First-principles data

compound, symmetry, experiment, method, remark, E_form [eV atom⁻¹]
Hf2AlKO6, Fm-3m, -, r2SCAN, doubtful: it includes the strain energy of another functional's geometry, -2.57
Cd2Pt9Gd, P4/mbm, -, PBE+U, -, -0.36
Ba2H3NO6, P-62m, -, MACE-MPA-0 (machine-learned potential), -, -1.71
Ga2BaH2, P-3m1, -, PET-OMat-S (machine-learned potential), -, -0.43
SnO2, Pna21, "SnO2 (rutile, P42/mnm): formation enthalpy = -138.8 kcal/mol", PBE, -, -1.31
SnNaSb, P4/nmm, -, PBE, -, -0.12
In3AsSb2, I-4m2, -, PBEsol, -, -0.10
KLaHf2O6, P4/mmm, -, PBE, -, -3.22